{"compound": "Li4SeS", "space_group": "P4/mmm, no. 123", "method": "revPBE", "remark": "doubtful: it includes the strain energy of another functional's geometry", "excess enthalpy over a mechanical mixture of Fm-3m Li2S and Fm-3m Li2Se [meV/atom]": 6.905}